| Crystal | Space group | System | Method | Remark | E$_{form}$ [eV/atom] |
|---|---|---|---|---|---|
| Rb$_{3}$Ag$_{3}$As$_{2}$ | No. 166 | - | hybrid DFT (HSE06) | - | -0.41 |
| Hf$_{6}$PtSe$_{2}$ | No. 189 | - | r2SCAN+SOC | doubtful: it includes the strain energy of another functional's geometry | -0.76 |
| Hf$_{9}$TaNb$_{2}$O$_{3}$ | No. 164 | - | SevenNet-l3i5 (machine-learned potential) | - | -0.82 |
| Cu3VSe2S2 | Cmm2 | - | DFT (r2SCAN) | - | -0.66 |
| Sn$_{3}$AsTe$_{2}$ | No. 12 | - | r2SCAN+rVV10 | doubtful: it includes the strain energy of another functional's geometry | -0.18 |
| PbSn2Te3 | Immm | - | r2SCAN+rVV10+SOC | doubtful: it includes the strain energy of another functional's geometry | -0.31 |
| MnPt$_{6}$Zn$_{5}$ | No. 65 | - | DFT (r2SCAN) | not the ground state | -0.65 |
| TiRuRhZn | F-43m | - | DFT (r2SCAN) | - | -0.62 |
| Cu8SiGe | P4/m | - | r2SCAN+SOC | - | -0.02 |
| Ca$_{4}$Zn$_{2}$Cd$_{2}$AsP$_{3}$ | No. 6 | - | DFT-PBEsol | - | -0.73 |
| In$_{3}$P$_{2}$O$_{8}$ | No. 220 | - | MACE-MPA-0 (machine-learned potential) | - | -2.02 |
| BaMgPF | No. 129 | - | DFT (r2SCAN) | - | -2.31 |
| ordered In$_{0.875}$Ga$_{0.125}$Se | No. 160 | 2D sheet, 1 layer thick | vdW-DF | - | -0.52 |
| Zr$_{2}$AuZn | No. 123 | - | DFT (r2SCAN) | - | -0.40 |
| Ta$_{5}$TiC$_{5}$Si | No. 8 | - | hybrid DFT (HSE06) | - | -0.63 |
| AuAg$_{5}$Zn$_{6}$ | No. 12 | - | SG4 | doubtful: it includes the strain energy of another functional's geometry | -0.10 |
| Sc6O5 | C2/m | - | DFT-PBEsol | - | -2.80 |
| Zr$_{6}$RuSi$_{2}$ | No. 189 | - | DFT (r2SCAN) | - | -0.61 |
| ZrSn$_{4}$S$_{10}$ | No. 12 | - | PET-OMAD-S+D3(BJ) (machine-learned potential) | - | -0.79 |
| beta-rubidium silanide | - | - | PBEsol+D3(BJ) | doubtful: it includes the strain energy of another functional's geometry | -0.17 |
| Li$_{2}$PbSnS$_{2}$Se$_{2}$ | No. 3 | - | DFT (r2SCAN) | - | -0.92 |
| ordered Si$_{0.5}$Ge$_{0.5}$C | No. 8 | - | SCAN | doubtful: it includes the strain energy of another functional's geometry | 0.03 |
| Sc2PtSn | P4/mmm | - | DFT-PBEsol | - | -0.91 |
| ordered Cd$_{0.8}$Zn$_{0.2}$Se | No. 160 | - | hybrid DFT (HSE06) | - | -0.77 |
| Hf3ZrO8 | Pm | - | MACE-MPA-0 (machine-learned potential) | - | -3.56 |
| Zr$_{2}$Ti$_{2}$CrN$_{5}$ | No. 139 | - | DFT-PBEsol | - | -1.57 |
| Ga3NAsSb | Cm | - | hybrid DFT (HSE06) | doubtful: it includes the strain energy of another functional's geometry | -0.16 |
| PbGa2O4 | Fd-3m | - | DFT-PBEsol | - | -1.59 |
| Sc2Ta5VRu8 | I4/mmm | - | hybrid DFT (HSE06) | doubtful: it includes the strain energy of another functional's geometry | -0.70 |
| Ba2MgB2S6 | C2/m | - | DFT (LDA) | doubtful: it includes the strain energy of another functional's geometry | -1.37 |
| La$_{3}$Rh$_{2}$Ga$_{3}$ | No. 189 | - | DFT-PBEsol | - | -0.64 |
| CdZnSiO$_{4}$ | No. 10 | - | WC | doubtful: it includes the strain energy of another functional's geometry | -1.81 |